When TiCu3Au (Cm) is calculated with LDA, the volumetric mass density is 11.24 g/cc, the energy above the lowest-energy combination of other phases is 22 meV per atom and the DOS at the Fermi level is 0.42 per eV per atom.

We ran r²SCAN on Sr6Mg23Zn (Fm-3m) and found that its volumetric mass density is 2.29 g/cc, its energy above the lowest-energy combination of other phases is 16 meV per atom, its energy of cohesion is 1.79 eV per atom and its DOS at the Fermi level is 0.52 per eV per atom.

We ran r2SCAN+rVV10 on SrY3Te4 (I4/mmm) and found that its volumetric mass density is 5.88 g/cc, its energy above the lowest-energy combination of other phases is 70 meV per atom, its energy of cohesion is 4.73 eV per atom and its DOS at the Fermi level is 0.48 per eV per atom.

We ran r2SCAN+U on mullite-type SmMn2O5 and found that its volumetric mass density is 6.22 g/cc and its energy above the lowest-energy combination of other phases is -82 meV per atom. In experiments on SmMn2O5 (Pbam), the density is 6.25 g/cm³ (X-ray).

When Ba2PbTiO6 (P63/mmc) is calculated with r²SCAN, the volumetric mass density is 7.08 g/cc and the energy of cohesion is 5.51 eV per atom.

When ZnIn22SnO32 (R3m) is calculated with r2SCAN+rVV10, the volumetric mass density is 6.89 g/cc, the energy of cohesion is 4.45 eV per atom and the DOS at the Fermi level is 0.04 per eV per atom.

We ran r2SCAN+rVV10 on Li2Sr3Ge3 (Cmcm) and found that its volumetric mass density is 4.10 g/cc, its energy above the lowest-energy combination of other phases is 43 meV per atom, its energy of cohesion is 3.23 eV per atom and its DOS at the Fermi level is 0.42 per eV per atom.

We ran r2SCAN+rVV10 on GaAl4As5 (P3m1) and found that its volumetric mass density is 4.04 g/cc, its energy above the lowest-energy combination of other phases is 3 meV per atom and its energy of cohesion is 3.90 eV per atom.

We ran r²SCAN on YAg2Zn2GaTe2O12 (I41/acd) and found that its volumetric mass density is 6.31 g/cc, its energy above the lowest-energy combination of other phases is 49 meV per atom and its energy of cohesion is 4.27 eV per atom.

We ran r²SCAN on HoSc2Fe9 (R-3m) and found that its volumetric mass density is 7.18 g/cc, its energy above the lowest-energy combination of other phases is 12 meV per atom and its DOS at the Fermi level is 0.60 per eV per atom.

When VCoSi (F-43m) is calculated with r²SCAN, the volumetric mass density is 5.88 g/cc, the energy above the lowest-energy combination of other phases is 10 meV per atom and the energy of cohesion is 5.22 eV per atom.

When ScZrMoTc3 (R3m) is calculated with r²SCAN, the volumetric mass density is 8.46 g/cc, the energy above the lowest-energy combination of other phases is 25 meV per atom, the energy of cohesion is 5.97 eV per atom and the DOS at the Fermi level is 0.83 per eV per atom.

We ran r²SCAN on YMgSi2O5N (C2) and found that its volumetric mass density is 4.03 g/cc, its energy above the lowest-energy combination of other phases is -9 meV per atom and its energy of cohesion is 6.42 eV per atom.

We ran r²SCAN on Tl6TeO12 (R-3) and found that its volumetric mass density is 9.91 g/cc, its energy above the lowest-energy combination of other phases is -26 meV per atom and its energy of cohesion is 3.46 eV per atom.

When Mn2TiO6 (C2/m) is calculated with r2SCAN+U, the volumetric mass density is 4.58 g/cc and the energy above the lowest-energy combination of other phases is 14 meV per atom.

When Cd3(AsO4)2 (P21/c) is calculated with r²SCAN, the volumetric mass density is 5.56 g/cc, the energy above the lowest-energy combination of other phases is -28 meV per atom and the energy of cohesion is 3.87 eV per atom.

We ran r²SCAN on Ta2IrC (R-3m) and found that its volumetric mass density is 16.95 g/cc, its energy above the lowest-energy combination of other phases is 132 meV per atom, its energy of cohesion is 8.25 eV per atom and its DOS at the Fermi level is 0.49 per eV per atom.

We ran r²SCAN on Li2Ti2NiPdIn2 (P-4m2) and found that its volumetric mass density is 6.93 g/cc, its energy above the lowest-energy combination of other phases is 31 meV per atom and its energy of cohesion is 3.69 eV per atom.

When CaPt2AuB (I4mm) is calculated with r²SCAN, the volumetric mass density is 13.04 g/cc, the energy above the lowest-energy combination of other phases is 27 meV per atom, the energy of cohesion is 5.31 eV per atom and the DOS at the Fermi level is 0.13 per eV per atom.

We ran r²SCAN on NbSi2N4 (P63/mmc) and found that its volumetric mass density is 4.50 g/cc, its energy above the lowest-energy combination of other phases is 108 meV per atom and its energy of cohesion is 6.14 eV per atom.

We ran r²SCAN on Li2Cd3SiTe6 (P1) and found that its volumetric mass density is 5.14 g/cc, its energy above the lowest-energy combination of other phases is 30 meV per atom and its energy of cohesion is 2.64 eV per atom.

We ran r2SCAN+rVV10 on Pb3Bi3InTe8 (R-3m) and found that its volumetric mass density is 7.67 g/cc, its energy above the lowest-energy combination of other phases is 98 meV per atom, its energy of cohesion is 2.92 eV per atom and its DOS at the Fermi level is 0.49 per eV per atom.

We ran r2SCAN+rVV10 on Mg3CdPo4 (P-3m1) and found that its volumetric mass density is 7.32 g/cc, its energy above the lowest-energy combination of other phases is 47 meV per atom and its energy of cohesion is 2.65 eV per atom.

When Ag2Sc3AsTe4 (R-3m) is calculated with r2SCAN+rVV10, the volumetric mass density is 5.84 g/cc, the energy above the lowest-energy combination of other phases is 54 meV per atom, the energy of cohesion is 4.22 eV per atom and the DOS at the Fermi level is 0.13 per eV per atom.

When ferroelectric LiNbO3 (R3c) is calculated with r²SCAN, the volumetric mass density is 4.64 g/cc, the energy above the lowest-energy combination of other phases is -27 meV per atom and the energy of cohesion is 6.10 eV per atom. In experiments on LiNbO3 (R3c), the density is 4655 kg/m³ (trigonal, 298 K).

We ran r²SCAN on Hf2Ni2Sn (P42/mnm) and found that its volumetric mass density is 11.86 g/cc, its energy above the lowest-energy combination of other phases is 30 meV per atom, its energy of cohesion is 5.64 eV per atom and its DOS at the Fermi level is 0.43 per eV per atom.

We ran r²SCAN on HgMn2S3 (P3m1) and found that its volumetric mass density is 4.90 g/cc, its energy above the lowest-energy combination of other phases is 29 meV per atom and its energy of cohesion is 3.42 eV per atom.

When KCu6Se2 (P4/mmm) is calculated with r²SCAN, the volumetric mass density is 6.33 g/cc, the energy above the lowest-energy combination of other phases is 37 meV per atom, the energy of cohesion is 3.58 eV per atom and the DOS at the Fermi level is 0.20 per eV per atom.

We ran r²SCAN on CaY3O2N2 (P3m1) and found that its volumetric mass density is 4.22 g/cc, its energy above the lowest-energy combination of other phases is 275 meV per atom, its energy of cohesion is 6.05 eV per atom and its DOS at the Fermi level is 0.12 per eV per atom.

When Fe3Ir2TeS12 (P21/m) is calculated with r²SCAN, the volumetric mass density is 5.94 g/cc, the energy above the lowest-energy combination of other phases is 33 meV per atom and the energy of cohesion is 4.07 eV per atom.

When LuBi3O6 (R-3) is calculated with r²SCAN, the volumetric mass density is 8.83 g/cc, the energy above the lowest-energy combination of other phases is 67 meV per atom and the energy of cohesion is 4.68 eV per atom.

We ran r²SCAN on TaAsP (C2/m) and found that its volumetric mass density is 9.39 g/cc, its energy of cohesion is 5.35 eV per atom and its DOS at the Fermi level is 0.076 per eV per atom.